Within PW91, rhombohedral RuIr (R3̄m) (lattice parameters set to RuNi values) is found to have a density of states within about 0.2 eV of the Fermi level of 0.736 states/eV per atom and a mean Fermi velocity of 8.404 10⁵ m/s. Within rev-vdW-DF2, monoclinic PtPdSe₂S₂ (P2₁) is found to have a lowest optical phonon at the zone centre (negative if imaginary) of 12.70 cm⁻¹. monoclinic PbCdS₂O₆ (Pm) (under uniaxial strain of +2% in the [001] direction) was studied in PBEsol, where its longest distance from Cd to its first shell of neighbours equals 2.477 Å and its mean transverse strain equals -0.591 %. Within PBE, orthorhombic AgCu₂Al (Imm2) (uniaxially strained by -2.4% along [001], zero transverse strain) is found to have a density of states within about 0.4 eV of the Fermi level of 0.284 states/eV per atom.